Computed values

Calculations on the MgMnSi(100) surface (P4/nmm) (film 5.7 angstroms in thickness) with HSEsol yield a density of states N(E) averaged over approximately EF ± 0.2 eV of 0.307 states/eV per atom and a spin polarization near the Fermi level of 10.72 %.